Calculated properties

- SnS<sub>6</sub> (P-1): the RPA on formation and cohesion (on r2SCAN's orbitals) RPA cohesive energy 3.01 eV/atom
- cubic BaZrO3 (Pm-3m): the RPA on formation and cohesion (on r2SCAN's orbitals) RPA cohesive energy 6.61 eV/atom
- ordered Ba<sub>0.5</sub>Sr<sub>0.5</sub>In<sub>2</sub> (P-6m2): the RPA on formation and cohesion (on r2SCAN's orbitals) RPA cohesive energy 2.73 eV/atom
- Zr<sub>4</sub>Sc<sub>2</sub>O<sub>8</sub>Se<sub>2</sub>S (P-3m1): the RPA on formation and cohesion (on r2SCAN's orbitals) RPA cohesive energy 6.62 eV/atom
- ZrTi3C2 (P-3m1): the RPA on formation and cohesion (on r2SCAN's orbitals) RPA cohesive energy 6.29 eV/atom